Simulation summary

r²SCAN ΔSCF on r²SCAN+rVV10 geometries gives a Hf atom (bonded to 4 Cl, and to O of the surface) of intact adsorbed HfCl4 on Si0.5Ge0.5(100) surface with OH bound to the Si atom and H to the Ge atom of each dimer, on alternating sides of the row (adsorption density 0.82 nm⁻²) (remark: not checked against measurements; one random arrangement of the alloy; less sure for a transition metal in a compound) a Hf 4f7/2 binding-energy shift excluding final-state relaxation, relative to Hf coordinated to 4 Cl in gaseous HfCl4 of -0.51 eV.